According to r²SCAN on r²SCAN+rVV10 geometries, a free-standing ZrO2 slab (parent phase: monoclinic P21/c, orientation: (-111), cation layers: 6) (bare, doped with 2 Gd for Zr and 1 O vacancy per 44 Å² cell, dopants in the second cation layer) (remark: not checked against measurements; includes a move of the O vacancy to the surface) has a dopant formation energy with bixbyite Gd2O3 as source and monoclinic ZrO2 as sink of 0.194 eV per Gd and a change in vacuum-level discontinuity on dopant incorporation (surface near the dopants minus remote surface) of -0.33 eV.